Computed values

We ran r2SCAN on the (11-20) surface plane of trigonal Pb2CdSTe2 (P-3m1, No. 164) (8.7-Å-thick slab) and found that its valence band maximum below the vacuum level is 4.97 eV.
When Mo substituting for Nb in NbOI3 (C2) (1 in 6) is calculated with r2SCAN+rVV10, the total magnetic moment per cell is 1 μB.
When the (010) surface plane of orthorhombic CrRh2 (Cmcm, No. 63) (13.7-Å-thick slab) is calculated with PBEsol, the calculated Eg is 0.00 eV.
When a S-for-Cl substitution in cubic Rb2NbCl6 (Fm-3m, No. 225) (1 out of 24) is calculated with SevenNet-l3i5 (machine-learned potential), the substitution energy is 0.64 eV.
When a Ni-for-Li substitution in cubic LiBa2RuO6 (Fm-3m, No. 225) (1 out of 4) is calculated with r2SCAN, the length of lattice vector a is 8.045 Å, the average distance from the dopant site to its 6 nearest neighbors is 2.073 Å and the change in average atomic volume is -0.603 %.
We ran rVV10 on an isolated sheet of monoclinic ordered Hf0.4Zr0.6Se2 (C2/m, No. 12) (1-layer-thick film) and found that its E_form is -1.19 eV per atom.
We ran r2SCAN+D3(BJ) on orthorhombic Pt5Cu6Zn (Immm, No. 71) (remark: doubtful: the average over energy may be far from the value at the Fermi level itself, and can even change the other way) and found that its D(E) averaged from about 0.4 eV below to about 0.4 eV above EF is 0.557 states/eV per atom.
When a neutral vanadium vacancy in cubic CaCo3V4O12 (Im-3, No. 204) (supercell of 40 atoms) is calculated with HSE06, the D(E) averaged from about 0.4 eV below to about 0.4 eV above EF is 0.024 states/eV per atom and the spin polarization ratio near the Fermi energy is 83.04 %.
When an isolated sheet of monoclinic Zr2Sn3S5Se5 (Cm, No. 8) (2 layers thick) is calculated with LDA, the D(E) averaged from about 0.2 eV below to about 0.2 eV above EF is 0.155 states/eV per atom.
We ran PBEsol on rhombohedral Al5P3AsSb (R3m, No. 160) (remark: doubtful: the gap is so narrow that the bands may be crossed or inverted) and found that its calculated Eg is 0.02 eV.
When the (100) surface plane of tetragonal FePt4Pd4 (I4/mmm, No. 139) (8.2-Å-thick slab) is calculated with r2SCAN, the total magnetic moment per atom is 0.78 μB per atom.
When a neutral Cr vacancy in Nb2Cr3Si (R-3m) (24-atom cell, from the pure elements) is calculated with LAK (remark: doubtful: it includes the strain energy of another functional's geometry), the defect formation enthalpy ΔHf is 2.45 eV.